Simulation summary

Q: What does hybrid DFT (HSE06) give for mercury at the magnesium position (Hg_Mg) in B1 MgO (charge -1, spin 1/2, about Oh symmetry, nucleus: Mg with 6 O at 2.08 to 2.10 Å, 5.95 Å from the atom with the most spin, mean of 12 alike) (remark: the isotropic part lacks core polarization)?
A: The ²⁵Mg Fermi contact term a_iso is -0.83 MHz and the b(²⁵Mg) = (A∥ − a)/2 is -0.02 MHz.